crystal & system & method & remark & result \\
\hline
conversion of SiH$_3$N(C(CH$_3$)(NCH(CH$_3$)$_2$))(CH(CH$_3$)$_2$) adsorbed on Cu(111) into surface-bound SiH$_2$N(C(CH$_3$)(NCH(CH$_3$)$_2$))(CH(CH$_3$)$_2$) and one hydrogen adatom & - & harmonic transition-state theory on rev-vdW-DF2 & this method missed its lab check on barriers & log10 of the reverse rate coefficient in s⁻¹ per surface site at 300 °C, for unit coverages of the reacting species 7.8; log10 of the reactive sticking coefficient at 300 °C 0.0 \\
the reaction Ir(EtCp)(chd)* → Ir(cyclo[C(CHCH3)CHCHCHCH])(chd)* + H* on Ir(111) & chd: 1,3-cyclohexadiene & harmonic transition-state theory on rev-vdW-DF2 & this method missed its lab check on barriers; an adsorbate's ring lies on the surface, and has nearly left its metal & log10 of the reverse rate coefficient in s⁻¹ per surface site at 300 °C, for unit coverages of the reacting species -16.5 \\
the reaction SiH2Cl2* → SiH2Cl* + Cl* on Si-terminated C54-TiSi2(111) precovered with 4.4 CH3CH(CH3)O per nm² & 1.36 nm² cell & harmonic transition-state theory on optB88-vdW//rev-vdW-DF2 & the same calculation in rev-vdW-DF2 missed its lab check on clean surfaces' barriers; the surface itself rearranges; the layer rearranges into a higher form than its reference, and a lower one may exist; the layer has a lower arrangement that the search missed; counts from the reactant's rearranged layer; the top may be too high, as its layer is in a higher form than the reactant's; the search may have missed a lower arrangement of the layer; getting through the layer probably has a higher barrier & log10 of the reverse rate coefficient in s⁻¹ per surface site at 300 °C, for unit coverages of the reacting species 6.0 \\
dissociation of adsorbed Si$_3$H$_8$ into adsorbed SiH$_3$SiH$_2$ and SiH$_3$ on the Si-terminated (112) surface of tetragonal MoSi$_2$ carrying 1.8 C$_6$H$_6$ per nm² & 1.65 nm² surface supercell & harmonic transition-state theory on r²SCAN+rVV10//rev-vdW-DF2 & the same calculation in rev-vdW-DF2 missed its lab check on clean surfaces' barriers; an adsorbed state may be short-lived; only an estimate, as no saddle converged & log10 of the reverse rate coefficient in s⁻¹ per surface site at 300 °C, for unit coverages of the reacting species -2.9 \\
SiF$_4$* → SiF$_3$* + F* on Ru/Si-terminated RuSi(110) (CsCl-type) with 14.4 Si per nm² already adsorbed & 0.97 nm² surface supercell & harmonic transition-state theory on RPBE//rev-vdW-DF2 & the surface itself rearranges & log10 of the reverse rate coefficient in s⁻¹ per surface site at 300 °C, for unit coverages of the reacting species -1.7 \\
reaction AlH(CH3)2* → AlH(CH3)* + CH3* on Al/Ni-terminated NiAl(110) precovered with 3.0 Me-amd per nm² & 1.64 nm² cell, Me-amd: N,N'-dimethylacetamidinate & harmonic transition-state theory on RPBE//rev-vdW-DF2 & the barrier may be too high, as the path starts above the reactants' lowest state; the layer rearranges into a higher form than its reference, and a lower one may exist & log10 of the reverse rate coefficient in s⁻¹ per surface site at 300 °C, for unit coverages of the reacting species 3.7; common logarithm of the reaction probability per surface collision from the gas phase at 300 °C, layer blocking not included -23.8 \\
reaction AlH(EtCp)* → AlH* + (EtCp)* on Al/Ru-terminated RuAl(110) & - & harmonic transition-state theory on rev-vdW-DF2 & this method missed its lab check on barriers & log10 of the reverse rate coefficient in s⁻¹ per surface site at 300 °C, for unit coverages of the reacting species 8.1 \\
reaction Rh(C2H4)2(Cp)* → Rh(C2H4)2* + (Cp)* on Rh(100) & - & harmonic transition-state theory on r²SCAN+rVV10//rev-vdW-DF2 & the same calculation in rev-vdW-DF2 missed its lab check on barriers; the barrier may be too low, as DFT didn't follow the whole path & log10 of the reverse rate coefficient in s⁻¹ per surface site at 300 °C, for unit coverages of the reacting species -1.0; log10 of the reactive sticking coefficient at 300 °C 0.0 \\
reaction Ni(tmeda)Cl* + Al(CH3)2Cl2* → Ni(tmeda)(CH3)Cl* + Al(CH3)Cl2* on Al-terminated Ni2Al3(10-11) & tmeda: tetramethylethylenediamine & harmonic transition-state theory on rev-vdW-DF2 & this method missed its lab check on barriers; a bond is so stretched that an adsorbate may be little more than its pieces; the barrier may be far too high, as the path may not begin at the reactant's lowest pose; further bonds break past the saddle & log10 of the reverse rate coefficient in s⁻¹ per surface site at 300 °C, for unit coverages of the reacting species -1.1 \\
reaction MoCp(CO)(NO)* → MoCp(NO)* + CO* on Mo(111) & - & harmonic transition-state theory on r²SCAN+rVV10//rev-vdW-DF2 & the same calculation in rev-vdW-DF2 missed its lab check on barriers; further bonds break past the saddle & log10 of the reverse rate coefficient in s⁻¹ per surface site at 300 °C, for unit coverages of the reacting species 12.7 \\
*RuCl2(CO)3 + *Si → *RuCl(CO)3 + *SiCl on Ru(0001) & - & harmonic transition-state theory on optB88-vdW//rev-vdW-DF2 & the same calculation in rev-vdW-DF2 missed its lab check on barriers; a ligand is bound by another atom than usual; only an estimate, as no saddle converged; further bonds break past the saddle & log10 of the reverse rate coefficient in s⁻¹ per surface site at 300 °C, for unit coverages of the reacting species 3.4 \\
Si$_2$H$_6$* → 2 SiH$_3$* over Co–Si-terminated CoSi(100) bearing 3.4 CO per nm² & 1.17 nm² surface supercell & harmonic transition-state theory on optB88-vdW//rev-vdW-DF2 & the same calculation in rev-vdW-DF2 missed its lab check on clean surfaces' barriers & log10 of the reverse rate coefficient in s⁻¹ per surface site at 300 °C, for unit coverages of the reacting species 6.0; common logarithm of the reaction probability per surface collision from the gas phase at 300 °C, layer blocking not included 0.0 \\
W(cyclo-CCHCHCHCHCH)* → W* + cyclo-CCHCHCHCHCH* on W(110) & - & harmonic transition-state theory on r²SCAN+rVV10//rev-vdW-DF2 & the same calculation in rev-vdW-DF2 missed its lab check on barriers & log10 of the reverse rate coefficient in s⁻¹ per surface site at 300 °C, for unit coverages of the reacting species 8.9 \\
*SiCl$_2$I$_2$ → *SiClI$_2$ + *Cl on the Si/Ti-terminated Ti$_5$Si$_3$(0001) facet & - & harmonic transition-state theory on r²SCAN+rVV10//rev-vdW-DF2 & the same calculation in rev-vdW-DF2 missed its lab check on barriers; run without spin, with rev-vdW-DF2's change with spin added; the program warned about an electronic state; it probably has a faster way to split; only an estimate, as no saddle converged; a reactant or product has no intact minimum & log10 of the reverse rate coefficient in s⁻¹ per surface site at 300 °C, for unit coverages of the reacting species -9.5 \\
*SiI$_2$CH$_2$CHCH$_2$ → *SiICH$_2$CHCH$_2$ + *I on the Co/Si-terminated CoSi$_2$(110) facet & - & harmonic transition-state theory on optB88-vdW//rev-vdW-DF2 & the same calculation in rev-vdW-DF2 missed its lab check on barriers; the surface itself rearranges & log10 of the reverse rate coefficient in s⁻¹ per surface site at 300 °C, for unit coverages of the reacting species 10.5 \\
Al(CH$_3$)$_3$* → Al(CH$_3$)$_2$* + CH$_3$* on Al/Sc-terminated Al$_3$Sc(111) with 10.3 Sc/nm² preadsorbed & 1.16 nm² surface supercell & harmonic transition-state theory on RPBE//rev-vdW-DF2 & the barrier may be too high, as the path starts above the reactants' lowest state & log10 of the reverse rate coefficient in s⁻¹ per surface site at 300 °C, for unit coverages of the reacting species 5.9 \\
the reaction Ta(CH3O)4(NH2)* → Ta(CH3O)3(NH2)* + CH3O* on N-terminated ε-TaN(10-11) & - & harmonic transition-state theory on r²SCAN+rVV10//rev-vdW-DF2 & the same calculation in rev-vdW-DF2 missed its lab check on barriers & log10 of the reverse rate coefficient in s⁻¹ per surface site at 300 °C, for unit coverages of the reacting species -0.2 \\
surface step CpAlH2(a) → CpAlH(a) + H(a) on an IrAl(110) slab terminated by both Al and Ir & - & harmonic transition-state theory on optB88-vdW//rev-vdW-DF2 & the same calculation in rev-vdW-DF2 missed its lab check on barriers; an adsorbate's ring lies on the surface, and has nearly left its metal; the saddle has no imaginary mode on a rigid slab & log10 of the reverse rate coefficient in s⁻¹ per surface site at 300 °C, for unit coverages of the reacting species 10.4 \\
the reaction Pt(CH3)3(Cp)* → Pt(CH3)2(Cp)* + CH3* on Pt(111) & - & harmonic transition-state theory on RPBE//rev-vdW-DF2 & an adsorbate's ring lies on the surface, and has nearly left its metal & log10 of the reverse rate coefficient in s⁻¹ per surface site at 300 °C, for unit coverages of the reacting species -9.5 \\
elementary step CCCC(CF$_2$)O* → CCCC(CF)O* + F* on the Al/Cu-terminated η2-CuAl(001) surface, with cell axes ordered b < c < a & - & harmonic transition-state theory on optB88-vdW//rev-vdW-DF2 & the same calculation in rev-vdW-DF2 missed its lab check on barriers; the surface itself rearranges; the saddle has no imaginary mode on a rigid slab; the saddle is mainly another motion than the bond's breaking & log10 of the reverse rate coefficient in s⁻¹ per surface site at 300 °C, for unit coverages of the reacting species -6.4 \\
scission of surface-bound CCN into surface-bound CN and a carbon adatom on the Ni/Si termination of NiSi(111) & - & harmonic transition-state theory on RPBE//rev-vdW-DF2 & the surface itself rearranges & log10 of the reverse rate coefficient in s⁻¹ per surface site at 300 °C, for unit coverages of the reacting species 2.4 \\
Si$_3$H$_8$* → SiH$_3$SiH$_2$SiH$_2$* + H* elementary reaction on Si-terminated IrSi ((011) facet, axes b < a < c) with an F precoverage of 5.1 per nm² & 1.57 nm² surface supercell & harmonic transition-state theory on rev-vdW-DF2 & this method missed its lab check on clean surfaces' barriers & log10 of the reverse rate coefficient in s⁻¹ per surface site at 300 °C, for unit coverages of the reacting species -0.9 \\
decomposition of the HBr adsorbate to Br and H adatoms on mixed Hf/N-terminated HfN(100) & - & harmonic transition-state theory on r²SCAN+rVV10//rev-vdW-DF2 & the same calculation in rev-vdW-DF2 missed its lab check on barriers; probably too high; no saddle, as the path falls straight to the products; a reactant or product has no intact minimum & log10 of the reverse rate coefficient in s⁻¹ per surface site at 300 °C, for unit coverages of the reacting species -10.9 \\
reaction MoH2(cyclo[CCHCHCHCH])(Cp)* → MoH2(Cp)* + cyclo[CCHCHCHCH]* on Mo/N-terminated β-Mo2N(001) & - & harmonic transition-state theory on rev-vdW-DF2 & this method missed its lab check on barriers & log10 of the reverse rate coefficient in s⁻¹ per surface site at 300 °C, for unit coverages of the reacting species 8.5 \\